formula; system; method; remark; most-stable-site segregation energy, bulk Al₃Sc same-site reference, negative when bound [eV]
substitutional Ru on the Al sublattice at the Σ11 (113)[11̄0] symmetric tilt boundary in L12 Al₃Sc; 0.9 at/nm² of solute; RPBE; "not checked against measurements; the solute's site lies off the boundary plane"; 0.17